Computed values

CuNb2Se4 (Pnnm, orthorhombic) was studied in r²SCAN+rVV10, where its density equals 6.95 g/cm³, its energy above competing phases equals 33 meV/atom, its cohesive energy equals 4.92 eV/atom and its states at Fermi level equals 0.51 per eV per atom. Within r²SCAN+rVV10, NbI2Cl2 (Immm, orthorhombic) is found to have a density of 4.56 g/cm³, an energy above competing phases of 94 meV/atom, a cohesive energy of 3.49 eV/atom and a states at Fermi level of 0.42 per eV per atom.